DFT results

monoclinic Hf2 Mg3 N6 Ti1 (100) (C2/m), 6.6 Å film; r2SCAN+D3(BJ)+SOC (remark: doubtful: it includes the strain energy of another functional's geometry); surface energy per unit area 1.57 J/m2
tetragonal Co1 Ir1 (I4$_1$/amd); TM; calculated electronic band gap 0.00 eV
monoclinic F5 La1 Zn1 (C2/c), neutral V$_{\mathrm{La}}$, 28-atom cell; PBEsol; M$_{tot}$ per cell 3 μB; largest atomic spin magnetic moment 0.310 μB
InAuZrTe3, (010) film, about 8 Å thick (on the ordered crystal's own axes); MS1; near-Fermi-level density of states (DOS, window half-width ≈ 0.2 eV) 0.110 states/eV per atom
cubic Ag3 Pt1 (311) (Pm$\bar{3}$m), 6.0 Å film; r2SCAN; average nearest-neighbor distance 2.766 angstrom; slab thickness d between the centres of the outermost atoms 4.850 angstrom; minimum interatomic distance 2.732 angstrom
YAlCO (P63mc), neutral C vacancy, 32-atom cell, from the pure elements; AM05 (remark: doubtful: it includes the strain energy of another functional's geometry); defect formation energy 2.18 eV
monoclinic Ca1 Mg5 Se6 (C2/m), neutral V$_{\mathrm{Mg}}$ (site 2 of 3), 36-atom cell, from the pure elements; SG4 (remark: doubtful: it includes the strain energy of another functional's geometry); defect formation energy 4.40 eV
NbCrS5 (P21/m); rVV10; mean atomic volume 19.2 A^3/atom
trigonal As3 In6 P2 Sb1 (P3m1), neutral Sb$_{\mathrm{In}}$ (site 3 of 6), 36-atom cell, from the pure elements; BEEF-vdW (remark: doubtful: it includes the strain energy of another functional's geometry); defect formation energy 0.18 eV
trigonal Cd2 Mg1 Se3 (10$\bar{1}$0) (P$\bar{3}$m1), 10.3 Å film; MS2; ionization potential (IP) 5.06 eV
tetragonal B3 Ca1 N5 P1 Sr4 (P4/mmm), close pair; BEEF-vdW; near-Fermi-level density of states (DOS, window half-width ≈ 0.4 eV) 0.284 states/eV per atom
hexagonal iron tetraboride (P6$_3$/mmc); PBEsol; net magnetic moment μ 0.08 μB per atom
cubic Mg1 Zn2 Zr1 (110) (Fm$\bar{3}$m), 11.5 Å film; HSEsol (remark: doubtful: it includes the strain energy of another functional's geometry); surface energy per unit area 1.37 J/m2
rhombohedral Al2 Ga4 P1 Sb5 (R3); MS2 (remark: doubtful: it includes the strain energy of another functional's geometry); formation enthalpy -0.18 eV atom⁻¹
monoclinic ordered Cs$_{0.4}$Li$_{0.6}$I (010) (C2/m), 4.7 Å film; PBEsol; ionization potential (IP) 6.18 eV
Sr2SbBr (R-3m), (11-20) surface, 11.9 Å film; r2SCAN; ionization potential (IP) 3.74 eV
SrWO4 (C2/c), K substituting for Sr, 1 in 4; MS-B86bl (remark: doubtful: it includes the strain energy of another functional's geometry); energy of substitution 5.45 eV
monoclinic Ra1 S2 (010) (C2/c), 4.8 Å film; r2SCAN; calculated electronic band gap 2.33 eV
Mo7Cr (R-3m); r2SCAN; near-Fermi-level density of states (DOS, window half-width ≈ 0.4 eV) 0.655 states/eV per atom
Heusler ScCu$_2$Ga (110) (Fm$\bar{3}$m), 8.6 Å film; r2SCAN; surface energy per unit area 1.52 J/m2
tetragonal Al5 Co1 Rh4 (P4/mmm); MS-PBEl; near-Fermi-level density of states (DOS, window half-width ≈ 0.2 eV) 0.222 states/eV per atom; spin polarization P close to the Fermi level 17.68 %; largest atomic spin magnetic moment 0.655 μB
orthorhombic C1 Li1 N1 S1 (Pnma), neutral C$_{\mathrm{S}}$, 32-atom cell, from the pure elements; r2SCAN; defect formation energy 4.38 eV
tetragonal gallium arsenide (100) (P4$_2$/mnm), 10.4 Å film; LDA; electron affinity χ 4.29 eV [expt.: GaAs (F-43m): electron affinity 4 eV (single crystal, (100) face, photoemission yield spectroscopy)]
rhombohedral P1 Rh4 Si1 (R$\bar{3}$m), Se$_{\mathrm{P}}$, 1 in 4; r2SCAN; lattice constant a 3.940 angstrom; cell parameter along the c axis 19.23 angstrom; ⟨d⟩ from the doped site to its 8 NNs 2.437 angstrom; relative change in mean atomic volume 1.448 %
tetragonal Co2 Cu1 Nb2 (P4/mbm); LDA; mean atomic volume 13.3 A^3/atom
rhombohedral Bi1 Cs1 K3 O12 Ta3 (R$\bar{3}$m); r2SCAN (remark: doubtful); hole eff. mass (directional harmonic avg.) 1.483 m_e
hexagonal Ga2 P1 Zr6 (P$\bar{6}$2m); AM05 (remark: doubtful: it includes the strain energy of another functional's geometry); formation enthalpy -0.76 eV atom⁻¹
tetragonal In5 La1 Mn1 (P4/mmm), Cd$_{\mathrm{In}}$ (12-fold site), 1 in 20; WC; near-Fermi-level density of states (DOS, window half-width ≈ 0.4 eV) 0.583 states/eV per atom; spin polarization P close to the Fermi level -29.46 %; M$_{tot}$ per cell 11.24 μB; largest atomic spin magnetic moment 3.073 μB
monoclinic Bi2 In3 Sr2 (100) (C2/m), 11.2 Å film; LDA (remark: doubtful: it includes the strain energy of another functional's geometry); surface energy per unit area 0.57 J/m2
trigonal Ir1 Ru1 (10$\bar{1}$0) (P$\bar{3}$m1), 7.0 Å film; r2SCAN+rVV10; work function φ 5.22 eV
ScPbIO6 (P312), neutral H interstitial, 27-atom cell; TASK; calculated maximum gap around the Fermi energy 1.479 eV; calculated E$_{LUMO}$ − E$_{HOMO}$ 0.804 eV
NaLuSe2 (R-3m), (11-20) surface, 8.0 Å film; HSE06; calculated direct band gap 3.071 eV